{"formula": "amorphous In-Ga-Zn-O (In:Ga:Zn = 4:1:1)", "case": "O atom (bonded to 3 In and 1 Ga; 3.51 Å from the defect) at an O vacancy (charge +2; the missing O was bonded to 3 In and 1 Zn; nearest metals In at 2.3 Å, In at 2.4 Å, In at 2.4 Å, Zn at 2.7 Å and Ga at 3.6 Å)", "xc": "r²SCAN", "remark": "such values missed their lab check; a learned potential made the glass; includes a lasting rearrangement of the glass; the sign means little, as η is near 1", "¹⁷O quadrupole coupling C_Q (eQV_zz/h) [MHz]": -2.13, "EFG asymmetry parameter η": 0.92}
{"formula": "O at an interstitial site in amorphous In-Zn oxide (In:Zn = 1:3 at. ratio)", "case": "at a site where it rests at charge 0 as a peroxide ion, with O bonded to Zn at 2.06 Å, Zn at 2.06 Å, In at 2.40 Å, and O bonded to Zn at 1.96 Å, Zn at 2.16 Å, Zn at 2.24 Å", "xc": "DD-PBE0", "remark": "a learned potential made the glass; not checked against measurements, and a related check on crystals missed; a single hole may be bound too weakly; one site in one model; includes a lasting rearrangement of the glass; a lower form of another sort isn't counted", "U_eff [eV]": -2.02}
{"formula": "polar orthorhombic (Pca21) Hf0.5Zr0.5O2 with Y on 3.12% of the cation sites, Ga on 3.12% of the cation sites and compensating vacancies on 1.56% of the O sites", "case": "stress-free, one quasi-random Hf15Zr15YGaO63 cell, single domain, axis 1 the long one and 3 along the polarization as counted from fluorite", "xc": "HSE", "remark": "not checked against measurements", "elastic constant C44 [GPa]": 82, "elastic constant C55 [GPa]": 72, "elastic constant C66 [GPa]": 113}
{"formula": "bare Cu(111) versus amorphous HfO2 with 6.7 OH per nm²", "case": "initial uptake of HfI4 after the inhibitor pyridine (100 Pa; a layer with a one-molecule gap in each cell wherever it stays), precursor at 10 Pa", "xc": "transition-state theory on optB88-vdW//r2SCAN+rVV10 (no better than guessing on published processes)", "remark": "r2SCAN+rVV10 missed its lab check on sticking probabilities; first steps on ideal surfaces, not a film's selectivity; one patch of a glass that a learned potential made; this approach missed its lab check on selectivity; uptake on Cu(111) may be too low; uptake on HfO2 may be too high", "decadic logarithm of the uptake rate ratio r(Cu(111))/r(HfO2) at 150 °C": 0.0, "decadic logarithm of the uptake rate ratio r(Cu(111))/r(HfO2) at 250 °C": 0.0, "decadic logarithm of the uptake rate ratio r(Cu(111))/r(HfO2) at 350 °C": -0.8}
{"formula": "adsorbed SiH2Cl on Sc–Si-terminated ScSi(010) (lattice constants ordered c < a < b)", "xc": "optB88-vdW//rev-vdW-DF2", "remark": "the same calculation in rev-vdW-DF2 missed its lab check; some starts fell apart, so it may be short-lived", "ΔEf (vs. SiH4(g), HCl(g), H2(g)) [eV]": -2.25}
{"formula": "otherwise clean Si (001)-2×1 surface with +1.5% in-plane lattice strain", "case": "reaction Cl* + H* → HCl(g) (recombinative desorption) at the two atoms of one dimer (Si-Cl and Si-H), slab model with a 2.44 nm² lateral cell", "xc": "rev-vdW-DF2//r2SCAN+rVV10", "remark": "not checked against measurements", "reaction energy with products at infinite separation [eV]": 2.68, "reaction energy, final state = products on the surface before desorption [eV]": 2.58, "product desorption energy [eV]": 0.10}
{"formula": "Mo(CO)2(NO)(a) → Mo(CO)(NO)(a) + CO(a) on the molybdenum (321) surface", "xc": "RPBE//rev-vdW-DF2", "remark": "this method puts whole depositions too far uphill", "energy change of the surface reaction, each species adsorbed on its own [eV]": -0.40}
{"formula": "methylated amorphous SiO2 with 2.8 Si-CH3/nm² and 1.4 OH/nm² (model of SiOCH)", "case": "bis(ethylcyclopentadienyl)ruthenium adsorbed on a full inhibitor layer of butyltrihydroxysilane (bound by Si(nBu)(OH)3 → SiC4H11O3* + H*; 2.8 per nm²), less one molecule per cell,, 1.45 nm² of surface per supercell", "xc": "ωB97M-V//r2SCAN+rVV10", "remark": "not checked against measurements; one patch of a glass that a learned potential made; the slab may have a lower form", "E_ads of the molecule (negative = bound) [eV]": -1.03}
{"formula": "gas-phase reaction between VCl4 and atomic H yielding VCl3 and HCl by abstraction", "xc": "transition-state theory with Eckart tunneling on ωB97M-V//ωB97X-D3(BJ)", "remark": "not checked against measurements", "base-10 logarithm of the high-pressure-limit probability of reaction per collision at 100 °C": -3.8, "base-10 logarithm of the high-pressure-limit probability of reaction per collision at 200 °C": -3.3, "base-10 logarithm of the high-pressure-limit probability of reaction per collision at 300 °C": -3.0, "base-10 logarithm of the high-pressure-limit probability of reaction per collision at 400 °C": -2.8}
{"formula": "Ru(0001), with a quarter layer of O in hcp hollows (2×2)", "case": "N atom (in C2H6N; bonded to 2 C, and to 2 Ru of the surface) of the adsorbed product of the step Hf(NMe2)4 → Hf(NMe2)3* + NMe2*, coverage 0.99 per nm²", "xc": "r2SCAN on r2SCAN+rVV10 geometries", "remark": "the product may have lower forms", "ground-state q_Bader(N) [e]": -1.05, "Q_Bader of N (final state, incl. core-hole charge) [e]": -1.11, "adsorbate Bader electron gain in the core-hole state (overstates charge transfer)": 0.74}
{"formula": "RuAl", "sg": "Pm-3m", "case": "free-standing 1.9 nm thick (110) film, 9 atomic layers, with 7.9 H atoms/nm² adsorbed in an ordered layer on the top face, 300 K, current along [1-10]", "xc": "PBEsol on rescaled r2SCAN geometries", "remark": "not checked against measurements; a slightly lower magnetic state may exist", "ballistic conductance per unit width for a Fermi level shift of -0.2 eV [G₀/nm]": 22.9, "ballistic conductance per unit width for a Fermi level shift of -0.1 eV [G₀/nm]": 22.0, "ballistic conductance per unit width for a Fermi level shift of +0.1 eV [G₀/nm]": 18.3, "ballistic conductance per unit width for a Fermi level shift of +0.2 eV [G₀/nm]": 16.2}
{"formula": "Ti(NEtMe)4 adsorbed on bare Cu(111)", "case": "molecular adsorbate, areal density 0.67 nm⁻²", "xc": "r2SCAN+rVV10", "distortion energy of the surface on adsorption [eV]": 0.37, "energy cost of distorting the adsorbate from its free geometry to its adsorbed geometry [eV]": 0.98, "interaction energy of the deformed adsorbate and surface [eV]": -2.96, "nonlocal dispersion contribution to the adsorption energy [eV]": -1.27}
{"formula": "amorphous Al2O3 surface bearing 7.2 OH groups per nm²", "case": "reaction [C6H6N]* + AlMe2(OiPr) → Me* + [C6H6N]AlMe(OiPr) (AlMe2(OiPr) = isopropoxodimethylaluminium) at a full inhibitor layer of aniline (bound by aniline + OH* → C6H6N* + H2O; 4.5 per nm²), 1.11 nm² of surface per supercell", "xc": "optB88-vdW//r2SCAN+rVV10", "remark": "not checked against measurements; a higher saddle may lie on the way; an unconfirmed saddle; one patch of a glass that a learned potential made; the slab has a lower form", "transition-state energy relative to the separated reactants [eV]": 2.27, "energy barrier with respect to the adsorbed state [eV]": 2.97}
{"formula": "pyridine adsorbed on β-Si3N4(0001) with 6.0 F and 6.0 NH per nm²", "case": "coverage 0.67 per nm², intact", "xc": "r2SCAN+rVV10", "remark": "not checked against measurements", "adsorption energy, defined as E(adsorbate/surface) − E(surface) − E(free adsorbate) [eV]": -0.50}
{"formula": "non-crystalline silicon oxycarbide containing 9 atom % C but no H (simulation cell Si42C10O64)", "case": "one Kr atom, in the ring of 6 Si, 1 C and 5 O forming one cell's limiting constriction, whose centre lies 1.8 Å from the nearest atom of the undistorted network, shortest contact 2.51 Å for Kr···O", "xc": "rev-vdW-DF2 on r2SCAN+rVV10 geometries", "remark": "not checked against measurements; the glass is a bond-switching model", "permeation energy barrier ΔE_perm (top of the easiest pathway through the glass, with the free gas as zero) [eV]": 4.11, "diffusion activation energy ED (maximum along the most favourable pathway through the glass, measured from the most stable site) [eV]": 4.46}
{"formula": "clean Rh(111)", "case": "reaction OH* → O* + H* (ligand's decomposition on a metal; following H2O → OH* + H), slab model with a 0.99 nm² lateral cell", "xc": "r2SCAN+rVV10", "remark": "not checked against measurements; r2SCAN+rVV10's magnetism here may be an artefact", "reaction energy [eV]": -0.20}
{"formula": "reaction CH3NC(CH2)NCH3* → CH3NCCH2* + CH3N* on Si-terminated IrSi(011) (axes b < a < c)", "xc": "rev-vdW-DF2", "remark": "this method missed its lab check", "barrier height from the adsorbed reactant to the transition state [eV]": 1.10}
{"formula": "an O vacancy with 2 Y in place of 2 Hf beside it near the interface of amorphous HfO2 on amorphous InGaZnO4", "case": "0.0 Å into the amorphous HfO2 from interface 1", "xc": "TASK", "remark": "one site in one model; a metastable level in HSE06; includes a wider rearrangement of the stack; the same calculation in HSE06 missed its lab check", "-1/-2 trap level above the valence band edge of amorphous InGaZnO4 [eV]": 1.87}
{"formula": "reaction TiOF2⁺(g) → TiF2⁺(g) + O(g)", "xc": "ωB97M-V//ωB97X-D3(BJ)", "remark": "not checked against measurements; unsure, as CCSD(T) disagrees", "ΔE_diss(0 K) [eV]": 2.87}
{"formula": "elementary step TaCl2* + * → TaCl* + Cl* on TaSi2(10-12) with Si termination", "xc": "RPBE//rev-vdW-DF2", "remark": "this method puts whole depositions too far uphill", "energy change of the surface reaction, each species adsorbed on its own [eV]": -0.16}
{"formula": "indium mononitride (InN)", "sg": "P63mc, #186", "case": "IDB* inversion domain boundary on (10-10), p = 10×10²⁰ cm⁻³", "xc": "HSE06 on r2SCAN geometries", "remark": "not checked against measurements; the cell has little or no gap", "planar fault energy [mJ/m²]": 194}
{"formula": "amorphous In-Ga-Zn-O (In:Ga:Zn = 1:1:4)", "case": "In atom (bonded to 5 O; 3.86 Å from the defect) at interstitial H (charge +1; as a hydroxyl; nearest metals Zn at 2.3 Å, Zn at 2.4 Å, Zn at 2.4 Å, In at 2.5 Å and Zn at 2.6 Å)", "xc": "LAK on r2SCAN geometries", "remark": "such values missed their lab check, which had only other elements; a learned potential made the glass; includes a lasting rearrangement of the glass", "QCC C_Q for In-115 [MHz]": 313}
{"formula": "clean Si(001)-2x1, Ge top layer", "case": "reaction Sn (adatom) + Ge (top layer) → Sn (top layer) + Ge (adatom) (incorporation of an adatom), slab model with a 2.36 nm² lateral cell", "xc": "r2SCAN+rVV10", "bond length averaged over the Sn adatom's bonds to the host lattice [angstrom]": 2.74, "d_avg(Sn–host) for the bonds of top-layer Sn [angstrom]": 2.70}
{"formula": "low-density amorphous InGaZnO4 (5.24 g/cm³)", "case": "Zn atom (neighbours O at 1.90, 1.93 and 2.13 Å; nearest metal Ga at 2.75 Å; 1.7 Å from the defect) at an O vacancy (charge +1; the missing O was bonded to 1 In and 2 Zn; nearest metals Zn at 1.7 Å, In at 2.2 Å, Zn at 2.3 Å, Zn at 3.7 Å and In at 4.0 Å)", "xc": "LAK on r2SCAN geometries", "remark": "not checked against measurements; a learned potential made the glass; the isotropic part lacks core polarization; this form is never the stable one in HSE06", "zinc-67 isotropic hyperfine constant [MHz]": 147, "smallest-magnitude principal component of the zinc-67 hyperfine interaction [MHz]": 137, "zinc-67 principal hyperfine parameter A of intermediate magnitude [MHz]": 140, "principal value of A(⁶⁷Zn) with the largest magnitude [MHz]": 163}
{"formula": "gas-phase reaction SnCl3(OtBu) → SnCl2(OtBu) + Cl", "xc": "CCSD(T)//PBE0-D3(BJ)", "bond dissociation energy at 298 K (as an enthalpy) [kJ mol⁻¹]": 351.9}
{"formula": "adsorbed Al(N(CH3)2)3Br on the Al-terminated (110) surface of γ-TiAl", "xc": "RPBE//rev-vdW-DF2", "remark": "the same calculation in rev-vdW-DF2 missed its lab check", "formation energy E_f with respect to solid aluminum and gaseous HBr, CH4, NH3 and H2 [eV]": 4.46}
{"formula": "bare monoclinic HfO2(-111)", "case": "recoil ejection of Hf from the surface, kick along the outward normal to the Hf atom, which has 6 Hf-O bonds to the surface and lies 0.91 Å below the highest atom, 1.31 nm² cell at 0 K, one trajectory after a recoil of 17.38 eV", "xc": "r2SCAN molecular dynamics", "upward displacement of the Hf atom at 13.65 fs [angstrom]": 0.58, "upward displacement of the Hf atom at 25.26 fs [angstrom]": 1.02, "upward displacement of the Hf atom at 41.1 fs [angstrom]": 1.55, "upward displacement of the Hf atom at 58.99 fs [angstrom]": 2.06, "upward displacement of the Hf atom at 78.66 fs [angstrom]": 2.51, "upward displacement of the Hf atom at 108.3 fs [angstrom]": 3.04}
{"formula": "ThCr2Si2-type SrCo2Si2", "sg": "I4/mmm, #139", "case": "DFT-r2SCAN optimised crystal structure", "xc": "LAK", "ρ₀λ product along a (constant mean free path approximation) [×10⁻¹⁶ Ω m²]": 23.9, "(ρ₀λ)_c, constant mean free path [×10⁻¹⁶ Ω m²]": 17.7, "resistivity-mean free path product ρλ in the constant-λ approximation (from the orientationally averaged conductivity) [×10⁻¹⁶ Ω m²]": 21.4}
{"formula": "amorphous Al2O3/amorphous SiO2 heterostructure", "case": "Si atom (bonded to 4 O at 1.58 to 1.71 Å; 2.6 Å from the defect's centre; 0.1 Å into the amorphous Al2O3 from the interface) at an O vacancy (charge +2; 0.5 Å into the amorphous SiO2 from the interface) in a stack", "xc": "r2SCAN ΔSCF on HSE06 geometries", "remark": "atoms' shifts narrowly missed their lab check; one small model of the interface; the frozen core made Si's shifts 12% too large in test molecules", "Si 2p binding energy shift with respect to the same atom without the defect [eV]": 1.92}
{"formula": "electron-induced dipolar dissociation of gaseous CH3CHFCH3 into H⁻ and rearranged CH3CHFCH2⁺", "case": "parent molecule: 2-fluoropropane", "xc": "r2SCAN-D4//ωB97X-D3(BJ)", "remark": "not checked against measurements", "0 K thermochemical threshold energy [eV]": 10.32}
{"formula": "carbon diffusing along a symmetric Σ3 (112)[1-10] tilt grain boundary in BCC tungsten", "xc": "GGA-PBEsol", "remark": "the same calculation in r2SCAN missed its lab check", "segregation energy referenced to the solute's lowest-energy site in bulk W (negative values favor segregation) [eV]": -1.67}
{"formula": "the gas-phase reaction SiH3(iBu) → SiH4 + Me2C=CH2", "xc": "CCSD(T)//PBE0-D3(BJ)", "remark": "not checked against measurements", "ΔH‡ (298 K), one step [kJ mol⁻¹]": 301.5}